Computed values

compound & case & functional & remark & C 1s core ionization energy (relative to the vacuum level of the surface with no adsorbate, calibrated using one experimental peak) [eV] \\
\hline
α-cristobalite SiO2(101) with 4.9 single silanols per nm² & C atom (in a molecule with no bond to the surface; bonded to H, 2 C and Ru; one of 10 alike) of intact adsorbed RuCp2, coverage 0.61 per nm² & PBEsol ΔSCF on r²SCAN+rVV10 geometries & its lab check passed, but had no case like this & 290.32 \\